Formula	Case	Theory	Remark	Initial-state O 1s core-level shift (CLS) from the mean O binding energy in the defect-free film [eV]	Initial-state O 1s core-level binding energy shift relative to the same atom in the defect-free structure [eV]
amorphous ternary oxide containing gallium and zinc in a mole ratio of 2 to 1	O atom (bonded to 3 Ga; 3.99 Å from the defect) at interstitial H (charge -1; as H on metal; nearest metals Zn at 1.7 Å, Zn at 1.7 Å, Ga at 2.5 Å, Ga at 3.1 Å and Ga at 3.3 Å)	r²SCAN	not checked against measurements; a learned potential made the glass; usually not the lowest form at this charge; includes a lasting rearrangement of the glass; without the cell's charged background, about 0.2 eV higher per unit of positive charge; with the core hole its sign may differ	-0.21	-0.07
amorphous InGaZnO4 (cooled at 3 K/ps)	O atom (bonded to 1 In, 1 Ga and 1 Zn; 3.34 Å from the defect) at interstitial H (charge +1; as a hydroxyl; nearest metals Ga at 2.4 Å, Zn at 2.5 Å, In at 2.9 Å, Zn at 3.0 Å and Ga at 3.3 Å)	r²SCAN	not checked against measurements; a learned potential made the glass; without the cell's charged background, about 0.2 eV higher per unit of positive charge; with the core hole its sign may differ	-0.63	-0.15
amorphous ternary oxide containing gallium and zinc in a mole ratio of 1 to 5	O atom (bonded to 1 Ga and 2 Zn; 3.11 Å from the defect) at interstitial H (charge -1; as a hydroxyl; nearest metals Ga at 2.3 Å, Zn at 2.6 Å, Zn at 2.7 Å, Ga at 2.7 Å and Ga at 3.4 Å)	r²SCAN	not checked against measurements; a learned potential made the glass; metals trap two of the electrons, and in HSE06 such forms are almost never as stable as charge +1; without the cell's charged background, about 0.2 eV higher per unit of positive charge; with the core hole its sign may differ	-0.06	0.16
amorphous ternary oxide containing indium and gallium in a mole ratio of 1 to 5	O atom (bonded to 2 In and 2 Ga; 2.68 Å from the defect) at interstitial H (charge +1; as a hydroxyl; nearest metals Ga at 2.3 Å, In at 2.4 Å, Ga at 2.5 Å, In at 2.7 Å and Ga at 2.8 Å)	r²SCAN	not checked against measurements; a learned potential made the glass; without the cell's charged background, about 0.2 eV higher per unit of positive charge; with the core hole its sign may differ	0.76	0.13
amorphous In-Zn oxide (In:Zn = 2:1)	O atom (neighbours Zn at 1.94 Å (which has 4 O), Zn at 1.95 Å (4 O), Zn at 1.96 Å (4 O), Zn at 1.97 Å (4 O); 2.59 Å from the defect) at an O vacancy holding one H (charge +1; as H on metal; the missing O was bonded to 2 In and 2 Zn; nearest metals Zn at 2.2 Å, Zn at 2.3 Å, In at 2.3 Å, In at 2.6 Å and In at 3.0 Å)	r²SCAN	not checked against measurements; a learned potential made the glass; without the cell's charged background, about 0.2 eV higher per unit of positive charge; with the core hole its sign may differ	0.40	0.45